Computed values

Calculations on neutral interstitial H in Fr2 H4 Mg1 (No. 139) (35 atoms per supercell, pure elements as reference) with r²SCAN+D3(BJ)-ATM yield a formation energy of 2.40 eV.

Calculations on a Ga substitutional on Hg (next to 1 Se and 3 Te) in ordered HgSe0.125Te0.875 (No. 111) (12.5% Ga-doped) with HSE06 yield a calculated gap between filled and empty levels of 0.000 eV.

Calculations on Zn substituting for Sn in U2Ru2Sn (P4/mbm) (1 in 6) with HSE06 (remark: doubtful: it includes the strain energy of another functional's geometry) yield a substitution energy of 0.82 eV.

Calculations on the (11-20) surface of V3Ru3Ga2 (R3m) (10.5 Å film) with r²SCAN+rVV10 (remark: doubtful: it includes the strain energy of another functional's geometry) yield a surface energy of 2.76 J/m².

With HSE06, we obtain for the (100) face of Ir1 Ru1 Si2 Sr1 (No. 119) (12.5-Å-thick slab) a density of states within about 0.2 eV of the Fermi level of 0.360 states/eV per atom.

With MACE-MPA-0 (machine-learned potential), we obtain for La1 P1 S1 Y1 (No. 160) a volume of 24.2 Å³ per atom.

With PBEsol, we obtain for a neutral Ru vacancy (next to 6 Ru, 1 Sc and 7 Sn) in Ru3 Sc1 Sn2 (No. 164) (36 atoms per supercell, pure elements as reference) a formation energy of 0.83 eV.

Calculations on the (110) face of Ga1 O1 (No. 44) (11.5-Å-thick slab) with r²SCAN yield a surface energy of 2.10 J/m².

Calculations on a neutral Y antisite on the Sc site in In1 N1 Sc2 Y1 (No. 123) (30 atoms/cell) with PBEsol yield a density of states within about 0.4 eV of the Fermi level of 0.453 states/eV per atom.

With r²SCAN+SOC, we obtain for a Mo substitutional on W (4-fold site) in Ag1 Er1 O8 W2 (No. 12) (1 in every 4 substituted) a net spin moment of the cell of 5.903 μB, a largest spin moment on one atom of 2.865 μB and a largest orbital moment on one atom, in size of 0.954 μB.

Calculations on the (110) face of Co1 Ni1 Si1 (No. 62) (5.9-Å-thick slab) with vdW-DF-cx yield a net magnetic moment of 0.31 μB per atom.

With N12, we obtain for a Ni substitutional on In (6-fold site) in In3 S4 (No. 141) (1 in every 12 substituted) (remark: doubtful: it includes the strain energy of another functional's geometry) a substitution energy of -0.41 eV.

Calculations on the (010) face of C1 N2 Zr8 (No. 12) (7.7-Å-thick slab) with MS-B86bl (remark: doubtful: it includes the strain energy of another functional's geometry) yield a surface energy of 1.80 J/m².

With r²SCAN, we obtain for Ge6 Mo1 Zr2 (No. 21) a lattice constant a of 5.027 Å, a lattice constant b of 8.812 Å and a lattice constant c of 6.903 Å.

Calculations on a S substitutional on Br in Br4 Cs2 I2 Pd1 (No. 139) (1 in every 16 substituted) with PBEsol yield a substitution energy of 1.95 eV.

With optPBE-vdW, we obtain for As1 La4 P1 Se2 (No. 5) (remark: doubtful: it includes the strain energy of another functional's geometry) a formation energy of -1.90 eV per atom.

Calculations on a neutral Ga vacancy (9-fold site) in Ag6 Ga8 In1 (No. 148) (30 atoms/cell) with vdW-DF-cx yield a density of states within about 0.4 eV of the Fermi level of 0.311 states/eV per atom.

With HSE06, we obtain for a Sb substitutional on Cd (site 1 of 4) in Cd4 S5 Se1 Zn2 (No. 156) (1 in every 12 substituted) a calculated widest gap near the Fermi level of 1.699 eV, a calculated gap between filled and empty levels of 0.000 eV and a largest spin moment on one atom of 0.302 μB.

With r²SCAN+D3(BJ), we obtain for a sheet of HfPt2S2Se4 (C2/m) (2 layers) a hole mass (harmonic mean over directions) of 2.256 m_e.

Calculations on a neutral As vacancy (site 3 of 7) in Al2 As7 Ga4 In1 (No. 160) (42 atoms/cell) with MS-PBEl (remark: doubtful: the moment doesn't fit the electron count, so bands are partly filled on this k-mesh) yield a net spin moment of the cell of 0.875 μB and a largest spin moment on one atom of 0.056 μB.

With r²SCAN, we obtain for FeRh5Ga4 (P4/mmm) a lattice constant a of 3.000 Å, a lattice constant c of 14.98 Å, a density of 10.46 g/cm³, a mean distance to the nearest neighbour of 2.586 Å and a shortest distance between two atoms of 2.574 Å.

With r²SCAN+D4, we obtain for the (010) surface of InGaAl2N4 (C2/m) (6.0 Å film) a work function of 4.75 eV.

With r²SCAN+rVV10, we obtain for the (100) face of Cr1 Hf2 N4 Ti1 (No. 119) (8.8-Å-thick slab) a density of states within about 0.2 eV of the Fermi level of 0.246 states/eV per atom, a spin polarisation near the Fermi level of 1.94 % and a largest spin moment on one atom of 3.110 μB.

Calculations on Li6 Pt1 (No. 12) with PBEsol yield a volume of 15.6 Å³ per atom.